Simulation summary

compound; space group; case; method; result
C8H5FeNO2S; P-1; 57Fe Mössbauer spectrum; r2SCAN+rVV10; "isomer shift at Fe nuclei relative to bcc Fe -0.01 mm/s; QS(Fe) 1.49 mm/s; electric field gradient V_zz at Fe 8.72 ×10²¹ V/m²; EFG asymmetry parameter η at the Fe site 0.39"
C33H33Fe3MoO3P3; R3; 57Fe Mössbauer spectrum; r2SCAN+rVV10; "isomer shift at Fe nuclei relative to bcc Fe 0.40 mm/s; QS(Fe) 1.90 mm/s; electric field gradient V_zz at Fe 11.4 ×10²¹ V/m²; EFG asymmetry parameter η at the Fe site 0.10"
C14H8AuFeN7; C2/m; 57Fe Mössbauer spectrum; r2SCAN+rVV10; "isomer shift at Fe nuclei relative to bcc Fe 0.30 mm/s; QS(Fe) -0.45 mm/s; electric field gradient V_zz at Fe -2.66 ×10²¹ V/m²; EFG asymmetry parameter η at the Fe site 0.23"
W2Fe; I4/mcm; 57Fe Mössbauer spectrum; r²SCAN; "isomer shift at Fe nuclei relative to bcc Fe -0.55 mm/s; QS(Fe) 0.11 mm/s; electric field gradient V_zz at Fe 0.65 ×10²¹ V/m²; EFG asymmetry parameter η at the Fe site 0.00"
KFe(CO)3(CN)3; R-3; 57Fe Mössbauer spectrum; r2SCAN+rVV10; "isomer shift at Fe nuclei relative to bcc Fe -0.31 mm/s; QS(Fe) -0.13 mm/s; electric field gradient V_zz at Fe -0.79 ×10²¹ V/m²; EFG asymmetry parameter η at the Fe site 0.00"
C15H19BBr2Fe; P-1; 57Fe Mössbauer spectrum; r2SCAN+rVV10; "isomer shift at Fe nuclei relative to bcc Fe 0.40 mm/s; QS(Fe) 1.75 mm/s; electric field gradient V_zz at Fe 10.1 ×10²¹ V/m²; EFG asymmetry parameter η at the Fe site 0.50"
Zr5FePt2; Pbam; 57Fe Mössbauer spectrum; r²SCAN; "isomer shift at Fe nuclei relative to bcc Fe -0.74 mm/s; QS(Fe) 2.45 mm/s; electric field gradient V_zz at Fe 14.1 ×10²¹ V/m²; EFG asymmetry parameter η at the Fe site 0.52"
RbFePuSe3; P21/m; 57Fe Mössbauer spectrum; r2SCAN+rVV10; "isomer shift at Fe nuclei relative to bcc Fe 0.54 mm/s; QS(Fe) -1.09 mm/s; electric field gradient V_zz at Fe -6.06 ×10²¹ V/m²; EFG asymmetry parameter η at the Fe site 0.71; sphere-integrated spin moment of Fe 3.31 μ_B"
YFe4P12; Im-3; 57Fe Mössbauer spectrum; r²SCAN; "isomer shift at Fe nuclei relative to bcc Fe 0.00 mm/s; QS(Fe) 0.62 mm/s; electric field gradient V_zz at Fe 3.73 ×10²¹ V/m²; EFG asymmetry parameter η at the Fe site 0.00"
K2Fe(TeO4)2·2H2O; P-1; 57Fe Mössbauer spectrum; r²SCAN; "isomer shift at Fe nuclei relative to bcc Fe 1.06 mm/s; QS(Fe) 2.55 mm/s; electric field gradient V_zz at Fe 15.1 ×10²¹ V/m²; EFG asymmetry parameter η at the Fe site 0.28; sphere-integrated spin moment of Fe 3.51 μ_B"
C15H14FeO4; Cc; 57Fe Mössbauer spectrum; r2SCAN+rVV10; "isomer shift at Fe nuclei relative to bcc Fe 0.41 mm/s; QS(Fe) 1.84 mm/s; electric field gradient V_zz at Fe 10.9 ×10²¹ V/m²; EFG asymmetry parameter η at the Fe site 0.27"
Cu3FeS8; R-3; 57Fe Mössbauer spectrum; r²SCAN; "isomer shift at Fe nuclei relative to bcc Fe 0.39 mm/s; QS(Fe) 0.14 mm/s; electric field gradient V_zz at Fe 0.82 ×10²¹ V/m²; EFG asymmetry parameter η at the Fe site 0.00"
C30H22Fe2N4O4; P-1; 57Fe Mössbauer spectrum; r2SCAN+rVV10; "isomer shift at Fe nuclei relative to bcc Fe 0.41 mm/s; QS(Fe) 1.94 mm/s; electric field gradient V_zz at Fe 11.6 ×10²¹ V/m²; EFG asymmetry parameter η at the Fe site 0.08"
Mg3FeAl9Si5; P-62m; 57Fe Mössbauer spectrum; r²SCAN; "isomer shift at Fe nuclei relative to bcc Fe 0.00 mm/s; QS(Fe) 0.12 mm/s; electric field gradient V_zz at Fe 0.71 ×10²¹ V/m²; EFG asymmetry parameter η at the Fe site 0.00"
Ti8FeAg3; P4/mmm; 57Fe Mössbauer spectrum; r²SCAN; "isomer shift at Fe nuclei relative to bcc Fe -0.30 mm/s; QS(Fe) 0.18 mm/s; electric field gradient V_zz at Fe 1.06 ×10²¹ V/m²; EFG asymmetry parameter η at the Fe site 0.00"
FeOsTe4; P2/m; 57Fe Mössbauer spectrum; r²SCAN; "isomer shift at Fe nuclei relative to bcc Fe 0.47 mm/s; QS(Fe) 0.31 mm/s; electric field gradient V_zz at Fe 1.80 ×10²¹ V/m²; EFG asymmetry parameter η at the Fe site 0.57"